compound & space group & case & theory & remark & result \\
\hline
α-cristobalite SiO2(101) with 4.9 single Si-OH groups per nm² & - & reaction O-GeCl3* + Sb(SiMe3)3 → O-GeCl2(Sb(SiMe3)2)* + SiMe3Cl (ligand swap with a co-reactant; following O-H* + GeCl4 → O-GeCl3* + HCl; the grafted Ge is bonded to one O of the surface), 1.63 nm² cell & ωB97M-V//r2SCAN+rVV10 & not checked against measurements; that state lies past the path's highest saddle & adsorption energy before reaction (negative if bound) -0.93 eV \\
MoN & Pnma & Zn on Mo's site & RPBE on r2SCAN geometries & not checked against measurements; the perfect host can distort, which makes this less sure & solution energy (against bulk Zn and bulk Mo) 1.43 eV \\